Simulation summary

| compound | symmetry | theory | remark | formation enthalpy [eV per atom] |
|---|---|---|---|---|
| Hf2W3VC6 | P3m1 | hybrid DFT (HSE06) | - | -0.3 |
| Pb3CdSe2Te2 | R3m | r2SCAN+SOC | - | -0.4 |
| ScRuNiIn | F-43m | TPSS | - | -0.4 |
| BaGe2I6 | R-3m | r2SCAN+rVV10 | - | -1.1 |
| Sn2Ge5Si | P3m1 | WC | doubtful: it includes the strain energy of another functional's geometry | 0.1 |
| CsBeP | P-6m2 | hybrid DFT (HSE06) | doubtful: it includes the strain energy of another functional's geometry | -0.4 |
| Sc2RuAl | Fm-3m | hybrid DFT (HSE06) | doubtful: it includes the strain energy of another functional's geometry | -0.6 |
| In4PAsSb2 | P-4m2 | hybrid DFT (HSE06) | - | -0.2 |